First-principles data

| formula | symmetry | system | functional | remark | surface energy per unit area [J/m²] |
|---|---|---|---|---|---|
| (001) PdIn14Ge6S28 surface | P-1, triclinic | - | r2SCAN | - | 0.2 |
| (112) Ti2CoNiSb2 surface | P-4m2, tetragonal | no spin | r2SCAN | - | 1.4 |
| (101) NaGdPd14S16 surface | C2, monoclinic | - | r2SCAN | - | 0.9 |
| (40-1) Ta2NbW5Os surface | C2/m, monoclinic | - | r2SCAN | - | 3.3 |
| YPt5Al | P4/mmm | (112) surface | r2SCAN | - | 1.7 |
| (110) Cs2GeSe3 surface | C2/m, monoclinic | - | r2SCAN | perhaps lowered by a distortion | 0.2 |
| Cu2NiAl | Pmma | (012) surface, no spin | r2SCAN | - | 1.8 |
| (10-13) Zr3Ni6Al2 surface | P-6m2, hexagonal | no spin | r2SCAN | - | 1.9 |
| (11-2) ZnPSe2S surface | C2/m, monoclinic | - | r2SCAN | - | 0.1 |
| (101) PdAs2 surface | Pnnm, orthorhombic | - | r2SCAN+rVV10 | - | 0.9 |
| (101) SmPt3Ge surface | P4mm, tetragonal | - | r2SCAN | - | 1.4 |
| (001) Y2I2Cl surface | C2/m, monoclinic | - | r2SCAN+rVV10 | - | 0.1 |
| (0001) Li2TlBiMgSe4 surface | R3m, rhombohedral | - | r2SCAN | - | 0.2 |
| (10-10) Sc2ZrN3 surface | P63/mmc, hexagonal | - | r2SCAN | - | 1.7 |
| CdGaAlSe4 | I-4 | (100) surface | r2SCAN+rVV10 | - | 0.6 |
| (210) GeSi3C4 surface | Pmn21, orthorhombic | - | r2SCAN+rVV10 | - | 2.7 |
| (21-30) Zr3Ni2Si3 surface | P-62m, hexagonal | no spin | r2SCAN | - | 1.8 |
| CdSe3I2 | P-3 | (0001) surface | r2SCAN | - | 0.0 |
| (0001) CuSc7Zr8N16 surface | P-3m1, trigonal | - | r2SCAN | - | 1.6 |
| (10-17) Cr4ZrN5 surface | R-3m, rhombohedral | - | r2SCAN | - | 1.8 |
| (100) NaOsO3 surface | P21/m, monoclinic | - | r2SCAN | - | 0.6 |
| (10-13) B4As3S4 surface | P-3, trigonal | - | r2SCAN+rVV10 | - | 0.9 |
| (100) La31YCTe23 surface | P1, triclinic | - | r2SCAN+rVV10 | - | 1.0 |
| (0001) Fe2Co3NiCuTe surface | R-3m, rhombohedral | - | r2SCAN | - | 0.1 |
| (103) NaNi2Si2 surface | I4/mmm, tetragonal | no spin | r2SCAN | - | 1.1 |
| (001) FeRuGe3 surface | P-4c2, tetragonal | - | r2SCAN | - | 1.6 |
| Sr2AgO3 | Immm | (110) surface | r2SCAN | - | 0.7 |
| (0001) YHgHf2N2 surface | P63/mmc, hexagonal | - | r2SCAN | - | 1.9 |
| (0001) Pt3Au surface | P-3m1, trigonal | - | r2SCAN | - | 0.8 |
| (010) Ca4ScGa2AlO10 surface | P21/c, monoclinic | - | PBEsol | may be polar | 1.7 |
| (11-20) Ba2AlNbO6 surface | P63/mmc, hexagonal | - | r2SCAN | - | 1.3 |
| (10-10) Sr3AgAsO6 surface | R-3c, rhombohedral | - | r2SCAN | - | 1.0 |